DFT results

According to WC, triclinic V2OF4 (#2) has a maximum local spin moment of 1.940 Bohr magnetons.